Calculated properties

TiCu3Ag5 [Imm2]
functional: HSE06
remark: doubtful: it includes the strain energy of another functional's geometry
formation energy: 0.1 eV atom⁻¹